Computed values

According to r2SCAN, triclinic Ag$_3$Zn$_3$Ga (P$\bar{1}$) has an Ag 4d orbital occupancy per atom of 9.9, a mean energy of the filled silver 4d states measured from the Fermi level of -5.10 eV, a Zn 3d orbital occupancy per atom of 10, a mean energy of the filled zinc 3d states measured from the Fermi level of -7.88 eV, a Ga 4s orbital occupancy per atom of 1.4 and a mean energy of the filled gallium 4s states measured from the Fermi level of -6.76 eV.
According to r2SCAN, tetragonal VRh$_6$Ga (P4/mmm) has a minimum Rh–Rh interatomic distance of 2.64 Å, a V–Rh nearest-neighbor distance of 2.64 Å and a Rh–Ga nearest-neighbor distance of 2.68 Å.
At the r2SCAN level, Sc2CuZn (Fm-3m) shows a Re ε$_r$ at 633 nm wavelength of 0.32 and an imaginary relative permittivity (2nk) at 633 nm of 11.
According to r2SCAN, orthorhombic Ca$_3$In$_2$O$_6$ (Pmc2$_1$) has a computed electronic band gap of 2.83 eV.
At the r2SCAN level, Mg2Ir (Cmcm) shows an average Bader volume of Mg of 5.7 Å3 and an average Bader volume of Ir of 36.7 Å3.
According to r2SCAN, monoclinic Ru$_2$Sb$_3$Te (Pm) has a maximum integrated spin magnetization within an atomic sphere of 0.46 μ_B.
At the r2SCAN+rVV10 shifted to the HSE06 gap level, BaAuScTe3 (Pnma) shows a RI (long-wavelength limit) of 3.13, an electronic dielectric constant of 9.80, a n at 589 nm of 4.00, an optical anisotropy Δn in the long-wavelength limit of 0.184, a double refraction for 589 nm light of 0.761 and an energy at which direct absorption first reaches 1 per micrometre of 1.11 eV.
According to r2SCAN, Ba2MnZrS6 (P21/c) has a total magnetic moment per atom of 0.00 μB/atom.